## free-standing (010) slab of monoclinic (P21/c) ZrO₂ with 6 cation layers, bare
r2SCAN+rVV10 results
remark: this method missed its lab check
change from the bulk in the spacing between cation layers 1 and 2 (counted from the surface, mean of both faces): -7.9 %
change from the bulk in the spacing between cation layers 2 and 3 (counted from the surface, mean of both faces): 2.0 %
change from the bulk in the spacing between cation layers 3 and 4 (counted from the surface, mean of both faces): -0.7 %

## a free-standing (111) film of 5 cation layers cut from cubic P-43m HfO2, in-plane lattice relaxed, with areas as cut, bare, held to its symmetry
r2SCAN+rVV10 results
remark: this method missed its lab check; keeps its phase only while its symmetry is held
change from the bulk in the spacing between cation layers 1 and 2 (counted from the face with the higher vacuum level): 2.6 %
change from the bulk in the spacing between cation layers 2 and 3 (counted from the face with the higher vacuum level): 4.9 %
change from the bulk in the spacing between cation layers 3 and 4 (counted from the face with the higher vacuum level): 5.2 %
change from the bulk in the spacing between cation layers 4 and 5 (counted from the face with the higher vacuum level): 5.0 %